Simulation summary

We ran r2SCAN on the recoil ejection of Ga from the surface of bare In₀.₅Ga₀.₅As(110) slab (θ = 50° from the outward normal, φ random over open azimuths, Ga with 3 Ga-As surface bonds sitting 0.84 Å beneath the highest atom, 1.46 nm² cell, T = 0 K) and found that its average Ga-As bond length to the surface before the kick is 2.43 Å, its pre-kick Bader charge of the kicked Ga is 0.64 e and its pre-recoil average Bader net charge of the arsenic atoms bonded to it is -0.67 e.